Compound  Symmetry  Case  Functional  Result
V2Cu  Fmmm  -  DFT-PBEsol  density of states within about 0.2 eV of the Fermi energy 0.812 states/eV per atom; average v_F 3.338 10⁵ m/s; Hill-averaged shear modulus G_H 57.79 GPa; modulus of elasticity (Hill average) 157.0 GPa; ν (Hill average) 0.359; polycrystalline P-wave velocity 5.955 km s⁻¹
ScCoZn  Imma  -2% biaxial strain in the (100) plane  DFT-PBEsol  density of states within about 0.2 eV of the Fermi energy 0.760 states/eV per atom; strain-induced change in total energy 8.258 meV per atom; average of the two in-plane principal stresses (tension taken as positive) -4.646 GPa
CaIrSn2  Cmcm  -  SCAN  density of states within about 0.2 eV of the Fermi energy 0.351 states/eV per atom
Ca3Ag2Ga  P4/mmm  -  rMS-RPBEl  density of states within about 0.2 eV of the Fermi energy 0.615 states/eV per atom
Lu3O  P63/mcm  -  optB86b-vdW  density of states within about 0.2 eV of the Fermi energy 0.944 states/eV per atom
3R-TaS2  -  under biaxial strain of -1% in the (0001) plane  r2SCAN+rVV10  density of states within about 0.2 eV of the Fermi energy 0.723 states/eV per atom; average v_F 2.788 10⁵ m/s
TaCoIrNi  Pmmm  -  HSE03  density of states within about 0.2 eV of the Fermi energy 0.278 states/eV per atom; spin polarization near the Fermi level 23.58 %; maximum site-projected spin moment 1.518 Bohr magnetons
Ca4Ni4Cd  C2/m  -  HISS  density of states within about 0.2 eV of the Fermi energy 0.344 states/eV per atom
Ta6WSi  Pm-3  -  rev-vdW-DF2  density of states within about 0.2 eV of the Fermi energy 0.787 states/eV per atom
Sc2Rh4CdAl  P4/mmm  -  DFT-PBEsol  density of states within about 0.2 eV of the Fermi energy 0.332 states/eV per atom; Hill-averaged shear modulus G_H 77.25 GPa; modulus of elasticity (Hill average) 201.3 GPa; elastic stiffness coefficient c11 276.3 GPa; elastic stiffness coefficient c12 104.8 GPa; elastic stiffness coefficient c13 128.4 GPa
BaAu2Si  R3m  -  hybrid DFT (HSE06)  density of states within about 0.2 eV of the Fermi energy 0.398 states/eV per atom; average v_F 6.377 10⁵ m/s
Ca2ZnSb2  C2/m  under biaxial strain of -1% in the (010) plane  N12  density of states within about 0.2 eV of the Fermi energy 0.223 states/eV per atom
Pt2Au  Fd-3m  in the Pt2Cu lattice  DFT-PBEsol  density of states within about 0.2 eV of the Fermi energy 0.512 states/eV per atom
Pd3Co2  Cmmm  -  DFT-PBEsol  density of states within about 0.2 eV of the Fermi energy 1.019 states/eV per atom; spin polarization near the Fermi level -73.53 %; Hill-averaged shear modulus G_H 76.14 GPa; modulus of elasticity (Hill average) 203.5 GPa; maximum site-projected spin moment 1.980 Bohr magnetons; ν (Hill average) 0.336
YScSe  P4/nmm  in the YScTe lattice  SCAN  density of states within about 0.2 eV of the Fermi energy 0.956 states/eV per atom
ReCoGe  P-62m  -  PBEsol+SOC  density of states within about 0.2 eV of the Fermi energy 0.988 states/eV per atom; maximum site-projected spin moment 0.384 Bohr magnetons; magnitude of the largest atomic orbital magnetic moment 0.032 Bohr magnetons